According to PET-OMat-S+D3(BJ) (machine-learned potential), a neutral Te-on-Cd antisite defect (next to 3 S and 1 Te) in Cd2ZnSTe2 (P3m1, #156) (relative to the pure elements, supercell of 24 atoms) has a formation enthalpy of 2.53 eV.